Ge3Si2C (P3m1), +1% biaxial strain in the (11-20) plane; PET-OMat-S (machine-learned potential); ΔE vs. the undeformed cell 2.107 meV per atom; average in-plane stress (tensile positive) 1.784 GPa
Ni$_3$CoSi$_4$ (Pm, no. 6); PBEsol; density of states within about 0.2 eV of the Fermi energy 0.268 states/eV per atom
ordered MoSe$_{0.5}$Te$_{1.5}$ (P3m1, no. 156), -2.25% biaxial strain in the (0001) plane, other dimensions held; PBE+D3(BJ); ⟨d$_{NN}$⟩ 2.642 Å; shortest Te–neighbor distance in the first coordination shell 2.693 Å; longest Te bond length in the first coordination shell 2.705 Å
In2Ga2AlSb5 (C2221); r²SCAN; V/N 31 Å^3/atom